According to r²SCAN, a (100) slab of Gd5Ir2 in C2/c (Gd-terminated, with Ir beneath) has a change in distance of the outermost Gd atoms from the slab midplane on relaxation of -0.14 Å.

According to r²SCAN, the (110) surface of CaCu4Al8 in I4/mmm (ending in 2 Al over 2 Al and 2 Cu and, on the other side, ending in CaCu2 over 2 Al) has an average surface energy of 1.29 J m-2 and a directionally averaged mean tensile surface stress f of 1.3 N/m.